{"formula": "TlMnCl3", "sg": "Pnma", "case": "(010) surface, 5.6 Å film", "xc": "hybrid DFT (HSE06)", "calculated E_gap [eV]": 4.6}
{"formula": "Al4In6P7NAs2", "sg": "Pm", "xc": "PET-OMAD-S (machine-learned potential)", "remark": "doubtful: the cell and its end members may not have kept one structure", "energy of mixing ΔE_mix (reference states: In3Al2N4As and In3Al2P4As, both in space group R3m) [meV atom⁻¹]": 58.89}
{"formula": "Cd3Mg3S2Se4", "sg": "P3m1", "case": "As_S defect (next to 4 Mg), substitution level 1/8", "xc": "DD-r²SCANH", "remark": "doubtful", "calculated largest E_g near the Fermi energy [eV]": 1.661}
{"formula": "SrCaNI", "sg": "P-6m2", "case": "neutral Sr vacancy, 32-atom cell", "xc": "DFT (r2SCAN)", "net spin magnetic moment per cell [Bohr magnetons]": 2, "highest spin magnetic moment among all atomic sites [Bohr magnetons]": 0.593}
{"formula": "B2 AlPt", "xc": "hybrid DFT (HSE06)", "remark": "doubtful", "DOS within ~0.4 eV of E_F [states/eV per atom]": 0.258}
{"formula": "Fe2Co3Ge", "sg": "P-3m1", "xc": "PET-OMat-S (machine-learned potential)", "heat of formation [eV/atom]": -0.1}
{"formula": "Cs2GeSeTe", "sg": "P21/m", "xc": "SevenNet-0 (machine-learned potential)", "bulk modulus B [GPa]": 8}
{"formula": "Ir2Ba2BGe2", "sg": "C2/m", "case": "(010) surface, 4.3-Å-thick slab", "xc": "DFT (r2SCAN)", "remark": "doubtful", "DOS within ~0.2 eV of E_F [states/eV per atom]": 0.301}